{"formula": "SrTiV2O8", "sg": "P-3m1", "xc": "r²SCAN", "elastic constant (C11) [GPa]": 161, "elastic constant (C12) [GPa]": 83.4, "elastic constant (C13) [GPa]": 42.8, "elastic constant (C33) [GPa]": 113, "elastic constant (C44) [GPa]": 29.5, "elastic constant (C14) [GPa]": 11.5}
{"formula": "AgCuZnSnTe4", "sg": "I-4", "xc": "r²SCAN+rVV10", "elastic constant (C11) [GPa]": 66.1, "elastic constant (C12) [GPa]": 42.8, "elastic constant (C13) [GPa]": 42.5, "elastic constant (C33) [GPa]": 66.0, "elastic constant (C44) [GPa]": 26.4, "elastic constant (C66) [GPa]": 25.8}
{"formula": "MnHfSe4", "sg": "P2/m", "xc": "r²SCAN+rVV10", "elastic constant (C11) [GPa]": 108, "elastic constant (C12) [GPa]": 21.6, "elastic constant (C13) [GPa]": 13.1, "elastic constant (C22) [GPa]": 121, "elastic constant (C23) [GPa]": 12.7, "elastic constant (C33) [GPa]": 34.9}
{"formula": "LaMg11Ni", "sg": "C2/m", "xc": "r²SCAN", "elastic constant (C46) [GPa]": 0.8}
{"formula": "CaLa3Al8", "sg": "R3m", "xc": "r²SCAN", "elastic constant (C11) [GPa]": 128, "elastic constant (C12) [GPa]": 35.8, "elastic constant (C13) [GPa]": 37.3, "elastic constant (C33) [GPa]": 129, "elastic constant (C44) [GPa]": 47.9, "elastic constant (C14) [GPa]": 4.2}
{"formula": "Nb2NiSe4S2", "sg": "C2/m", "xc": "r²SCAN+rVV10", "elastic constant (C11) [GPa]": 40.0, "elastic constant (C12) [GPa]": 12.6, "elastic constant (C13) [GPa]": 17.0, "elastic constant (C22) [GPa]": 154, "elastic constant (C23) [GPa]": 31.5, "elastic constant (C33) [GPa]": 151}
{"formula": "Pd8Ga2Se", "sg": "C2/m", "xc": "r²SCAN", "elastic constant (C11) [GPa]": 160, "elastic constant (C12) [GPa]": 125, "elastic constant (C13) [GPa]": 126, "elastic constant (C22) [GPa]": 216, "elastic constant (C23) [GPa]": 153, "elastic constant (C33) [GPa]": 188}
{"formula": "YbCdSn", "sg": "P-62m", "xc": "r²SCAN", "elastic constant (C11) [GPa]": 87.6, "elastic constant (C12) [GPa]": 32.0, "elastic constant (C13) [GPa]": 36.4, "elastic constant (C33) [GPa]": 90.7, "elastic constant (C44) [GPa]": 37.3}
{"formula": "CuPtSbS2", "sg": "Cmc2_1", "xc": "r²SCAN", "elastic constant (C11) [GPa]": 163, "elastic constant (C12) [GPa]": 86.5, "elastic constant (C13) [GPa]": 59.7, "elastic constant (C22) [GPa]": 155, "elastic constant (C23) [GPa]": 62.0, "elastic constant (C33) [GPa]": 215}
{"formula": "CH8N3O3P", "sg": "P2_1", "xc": "r²SCAN+rVV10", "elastic constant (C44) [GPa]": 14.9, "elastic constant (C55) [GPa]": 3.3, "elastic constant (C66) [GPa]": 11.0, "elastic constant (C15) [GPa]": 1.3, "elastic constant (C25) [GPa]": 0.4, "elastic constant (C35) [GPa]": -1.9}
{"formula": "Hf2Ti2N3", "sg": "C2/m", "xc": "r²SCAN", "elastic constant (C44) [GPa]": 147, "elastic constant (C55) [GPa]": 119, "elastic constant (C66) [GPa]": 173, "elastic constant (C15) [GPa]": 28.7, "elastic constant (C25) [GPa]": -13.7, "elastic constant (C35) [GPa]": -7.2}
{"formula": "Nd2As4O9", "sg": "P-1", "xc": "r²SCAN", "elastic constant (C45) [GPa]": 0.2, "elastic constant (C46) [GPa]": 4.0, "elastic constant (C56) [GPa]": -3.6}
{"formula": "Pd13B2", "sg": "P-1", "xc": "r²SCAN", "elastic constant (C11) [GPa]": 235, "elastic constant (C12) [GPa]": 140, "elastic constant (C13) [GPa]": 144, "elastic constant (C22) [GPa]": 235, "elastic constant (C23) [GPa]": 147, "elastic constant (C33) [GPa]": 230}
{"formula": "ordered Mg0.5Hg0.5Se", "sg": "P3m1", "xc": "r²SCAN+rVV10", "elastic constant (C11) [GPa]": 71.7, "elastic constant (C12) [GPa]": 45.6, "elastic constant (C13) [GPa]": 36.8, "elastic constant (C33) [GPa]": 80.6, "elastic constant (C44) [GPa]": 11.8, "elastic constant (C14) [GPa]": 0.3}
{"formula": "FeCo4", "sg": "I4/m", "xc": "r²SCAN", "elastic constant (C11) [GPa]": 349, "elastic constant (C12) [GPa]": 99.4, "elastic constant (C13) [GPa]": 159, "elastic constant (C33) [GPa]": 287, "elastic constant (C44) [GPa]": 157, "elastic constant (C66) [GPa]": 95.0}
{"formula": "C8H18N10S2", "sg": "P-1", "xc": "r²SCAN+rVV10", "elastic constant (C44) [GPa]": 5.1, "elastic constant (C55) [GPa]": 8.8, "elastic constant (C66) [GPa]": 5.5, "elastic constant (C14) [GPa]": -1.7, "elastic constant (C15) [GPa]": 1.3, "elastic constant (C16) [GPa]": -1.7}
{"formula": "SrCoOSe", "sg": "P6_3mc", "xc": "r²SCAN", "elastic constant (C11) [GPa]": 114, "elastic constant (C12) [GPa]": 52.8, "elastic constant (C13) [GPa]": 41.1, "elastic constant (C33) [GPa]": 85.0, "elastic constant (C44) [GPa]": 33.5}
{"formula": "Zn(HSeO3)2·2H2O", "sg": "P2_1/c", "xc": "r²SCAN+rVV10", "elastic constant (C11) [GPa]": 75.5, "elastic constant (C12) [GPa]": 14.5, "elastic constant (C13) [GPa]": 13.8, "elastic constant (C22) [GPa]": 37.5, "elastic constant (C23) [GPa]": 25.6, "elastic constant (C33) [GPa]": 40.4}
{"formula": "Sr3Al2As4", "sg": "C2/c", "xc": "r²SCAN+rVV10", "elastic constant (C46) [GPa]": 2.2}
{"formula": "ScVRh2Sb2", "sg": "Pmn2_1", "xc": "r²SCAN", "elastic constant (C11) [GPa]": 223, "elastic constant (C12) [GPa]": 96.7, "elastic constant (C13) [GPa]": 106, "elastic constant (C22) [GPa]": 218, "elastic constant (C23) [GPa]": 104, "elastic constant (C33) [GPa]": 216}
{"formula": "SmZn", "sg": "Pm-3m", "xc": "r²SCAN", "elastic constant (C11) [GPa]": 80.4, "elastic constant (C12) [GPa]": 44.7, "elastic constant (C44) [GPa]": 37.9}
{"formula": "La4Te7", "sg": "P-42m", "xc": "r²SCAN+rVV10", "elastic constant (C11) [GPa]": 101, "elastic constant (C12) [GPa]": 28.7, "elastic constant (C13) [GPa]": 33.8, "elastic constant (C33) [GPa]": 96.6, "elastic constant (C44) [GPa]": 26.2, "elastic constant (C66) [GPa]": 24.8}
{"formula": "Bi3MnO7", "sg": "Pm", "xc": "r²SCAN+U", "elastic constant (C46) [GPa]": -17.4}
{"formula": "CuZnF5", "sg": "C2/c", "xc": "r²SCAN", "elastic constant (C44) [GPa]": 12.6, "elastic constant (C55) [GPa]": 58.3, "elastic constant (C66) [GPa]": 16.5, "elastic constant (C15) [GPa]": -42.2, "elastic constant (C25) [GPa]": 12.6, "elastic constant (C35) [GPa]": 16.2}
{"formula": "Pd2CuIn", "sg": "I4/mmm", "xc": "r²SCAN", "elastic constant (C11) [GPa]": 199, "elastic constant (C12) [GPa]": 126, "elastic constant (C13) [GPa]": 137, "elastic constant (C33) [GPa]": 191, "elastic constant (C44) [GPa]": 74.8, "elastic constant (C66) [GPa]": 67.7}
{"formula": "MgGaCrS4", "sg": "Imma", "xc": "r²SCAN", "elastic constant (C11) [GPa]": 143, "elastic constant (C12) [GPa]": 38.9, "elastic constant (C13) [GPa]": 71.7, "elastic constant (C22) [GPa]": 144, "elastic constant (C23) [GPa]": 70.0, "elastic constant (C33) [GPa]": 116}
{"formula": "Mo4N3", "sg": "Imm2", "xc": "r²SCAN", "elastic constant (C44) [GPa]": 173, "elastic constant (C55) [GPa]": 173, "elastic constant (C66) [GPa]": 175}
{"formula": "La2PtAuZn4", "sg": "Amm2", "xc": "r²SCAN", "elastic constant (C11) [GPa]": 91.9, "elastic constant (C12) [GPa]": 83.2, "elastic constant (C13) [GPa]": 53.4, "elastic constant (C22) [GPa]": 141, "elastic constant (C23) [GPa]": 65.2, "elastic constant (C33) [GPa]": 153}
{"formula": "bobierrite (Mg3(PO4)2·8H2O)", "xc": "r²SCAN+rVV10", "elastic constant (C44) [GPa]": 13.5, "elastic constant (C55) [GPa]": 41.6, "elastic constant (C66) [GPa]": 13.6, "elastic constant (C15) [GPa]": -1.7, "elastic constant (C25) [GPa]": 0.4, "elastic constant (C35) [GPa]": -18.6}
{"formula": "Cu3Te2Se", "sg": "Imm2", "xc": "r²SCAN", "elastic constant (C11) [GPa]": 76.5, "elastic constant (C12) [GPa]": 51.8, "elastic constant (C13) [GPa]": 64.8, "elastic constant (C22) [GPa]": 79.8, "elastic constant (C23) [GPa]": 66.7, "elastic constant (C33) [GPa]": 78.1}
{"formula": "LaNi5P3", "sg": "Cmcm", "xc": "r²SCAN", "elastic constant (C44) [GPa]": 56.9, "elastic constant (C55) [GPa]": 85.2, "elastic constant (C66) [GPa]": 74.7}
{"formula": "Sr2TaO3N", "sg": "Cmcm", "xc": "r²SCAN", "elastic constant (C44) [GPa]": 104, "elastic constant (C55) [GPa]": 65.1, "elastic constant (C66) [GPa]": 65.5}